Computed values

Calculations on a 2D sheet of MnP2SnSe5S with MACE-MPA-0 (machine-learned potential) (remark: doubtful: the cell and its end members may not have kept one structure) yield an alloy formation energy referenced to the corresponding MnP2SnS6 and MnP2SnSe6 sheets of -1.464 meV per atom.